Computed values

SrIn₂ in P6₃/mmc was studied in r2SCAN, where its density equals 5.90 g/cm³, its energy above competing phases equals -101 meV/atom, its cohesive energy equals 2.82 eV/atom and its states at Fermi level equals 0.11 per eV per atom.